Calculated properties

crystal & space group & system & experiment & method & remark & result \\
\hline
MoRe3S4Te4 & R3m & P substituting for S (next to 3 Re), 1 in 8 & - & DFT-PBE & doubtful: it includes the strain energy of another functional's geometry & substitution energy E_sub 0.75 eV \\
NiIrGe & P4/nmm, no. 129 & (001) face, 12.2 Å film & - & DFT-PBE & - & WF 4.85 eV \\
RuNiSi2 & P4/mmm, no. 123 & (110) face, 6.2 Å film & - & RPBE & - & WF 4.51 eV \\
Y2C electride & R-3m, no. 166 & (11-20) face, 8.9 Å film & - & DFT (LDA) & - & density of states within about 0.2 eV of the Fermi energy 1.058 states/eV per atom \\
AgCuF4 & P2_1/c, no. 14 & atomically thin sheet, 1 layer & - & PBE+D3(BJ) & doubtful: the gap is so narrow that the bands may be crossed or inverted & computed direct gap Eg,dir 0.176 eV \\
Nb2CP MAX phase & - & Ta substitutional on Nb (Ta_{Nb}), 1 in 16 & - & DFT-PBEsol & - & substitution energy E_sub 0.10 eV \\
TlYS2 & R-3m, no. 166 & (11-20) face, 5.9 Å film & - & HSE06@PBE & - & ionisation energy 4.72 eV \\
Pt6CoPdSi8 & Pm, no. 6 & - & - & DFT-PBEsol & - & average distance between Pd and its 10 nearest neighbours 2.649 Å; average distance between Co and its 10 nearest neighbours 2.555 Å \\
PtSeTe & P3m1, no. 156 & neutral vacant Se site (Va_{Se}), 27-atom cell, from the pure elements & - & DFT-PBE & - & formation energy E_f 1.43 eV \\
wurtzite MgO & P63mc & (10-10) surface, 11.4 Å film & MgO (Fm-3m): electron affinity 1 eV & DFT-PBEsol & - & EA 2.61 eV \\
alpha-CdSO4 & - & (100) face, 9.9 Å film & - & hybrid DFT (HSE06) & - & computed energy band gap 4.62 eV \\
InBi & - & (100) film, about 7 Å thick, with P for the outermost Bi & - & DFT-PBE & - & ionisation energy 4.41 eV \\
InSbSeTe2 & R3m, no. 160 & atomically thin sheet, 1 layer & - & PBE+D3(BJ) & doubtful & EA 4.35 eV \\
SnGeS2Se2 & Pm, no. 6 & atomically thin sheet, 2 layers & - & DFT (LDA) & - & cleavage energy Ecl 0.25 J/m2 \\
ZnO & F-43m, no. 216 & neutral H at an interstitial site (H_{i}), 32-atom cell, O-rich & - & DFT (r2SCAN) & doubtful & formation energy E_f 1.41 eV \\
Zn2Cd2SSeTe2 & Pm & - & - & DFT-PBEsol & - & formation energy -0.47 eV atom⁻¹ \\
GaAl2SbAs2 & P3m1, no. 156 & (11-20) face, 6.3 Å film & - & DFT-PBE & - & surface energy γ 0.59 J/m2 \\
willemite-II Si3N4 & I-43d, no. 220 & neutral vacant N site (Va_{N}), 28-atom cell, N-rich & - & PET-OMat-S (machine-learned potential) & - & formation energy E_f 4.53 eV \\
ordered Mg0.875Zn0.125S & Cmmm, no. 65 & Ag substitutional on Mg (Ag_{Mg}) (site 1 of 4), 1 in 21 & - & DFT (LDA) & doubtful: it includes the strain energy of another functional's geometry & substitution energy E_sub 3.70 eV \\
In3PAs2 & Pmm2, no. 25 & - & - & DFT (r2SCAN) & - & formation energy -0.38 eV atom⁻¹ \\
C54 TiGe2 & Fddd & (100) surface, 4.9 Å film & - & rev-vdW-DF2 & - & surface energy γ 1.09 J/m2 \\
GaAlO3 & R-3, no. 148 & - & - & PET-MAD-S 1.6+D3(BJ) (machine-learned potential) & - & mean atomic volume 9.0 Å3/atom \\
MnP-type WP & Pnma, no. 62 & (001) face, 9.3 Å film & - & DFT-PBEsol & - & surface energy γ 2.47 J/m2 \\
Si5C3 & Pm, no. 6 & Bi substitutional on Si (Bi_{Si}) (site 4 of 5), 1 in 20 & - & DFT (r2SCAN) & - & density of states within about 0.4 eV of the Fermi energy 0.161 states/eV per atom \\
YAl3N4 & P3m1, no. 156 & (11-20) face, 8.2 Å film & - & hybrid DFT (HSE06) & - & computed direct gap Eg,dir 3.155 eV \\
ordered PbS0.5Se0.5 & R-3m, no. 166 & (11-20) face, 4.2 Å film & - & DFT-PBEsol & - & surface energy γ 0.27 J/m2 \\
3R-MoS2 & R3m & sheet, 3 layers & - & DFT (LDA) & - & computed energy band gap 0.92 eV \\
MgCd2Zn3O6 & P31m, no. 157 & - & - & r²SCAN+D3(BJ)-ATM & - & formation energy -1.67 eV atom⁻¹ \\
Bi2Sb2S3Te2Se & Cm, no. 8 & - & - & PBE+D3(BJ) & - & computed energy band gap 0.34 eV \\
Co3InSnS2 & R-3m & neutral Co-on-In antisite, 28-atom cell, from the pure elements & - & DFT-PBE & doubtful: it includes the strain energy of another functional's geometry & formation energy E_f 2.37 eV \\
Mo2NbReS8 & - & atomically thin sheet & - & HSEsol & - & computed energy band gap 2.22 eV \\
9R-ZnS & R3m, no. 160 & (11-20) face, 7.5 Å film & bulk ZnS (zincblende, F-43m): band gap 3.8 eV (direct) & DFT-PBE & - & computed energy band gap 2.82 eV \\